PET-OMat-S (machine-learned potential) gives Rh4TiAl5 (P4/mmm, No. 123) an energy of formation of -0.94 eV/atom.
DFT-PBEsol predicts that Sc2ZrN (Immm, No. 71) has an energy of formation of -0.99 eV/atom.
AM05 predicts that Ti5Cu (Cmmm, No. 65) (remark: doubtful: it includes the strain energy of another functional's geometry) has an energy of formation of 0.04 eV/atom.
SevenNet-0 (machine-learned potential) predicts that HfNbNi (Ima2) has an energy of formation of -0.27 eV/atom.
DFT-HSE06 predicts that ordered HgTe0.75Se0.25 (P-43m, No. 215) has an energy of formation of -0.27 eV/atom.
DFT-r2SCAN gives In2Al4N3P3 (Cm, No. 8) an energy of formation of -0.69 eV/atom.
AM05 gives Cu2ZnIn2Se5 (Cm, No. 8) (remark: doubtful: it includes the strain energy of another functional's geometry) an energy of formation of -0.40 eV/atom.
DFT-r2SCAN predicts that K2CaSnO4 (P2/m, No. 10) has an energy of formation of -2.14 eV/atom.